DFT results

At the r2SCAN meta-GGA level, NdFeSi (P4/nmm, no. 129) (NSP calculation) shows an average volume per atom of 19.1 Å³/atom.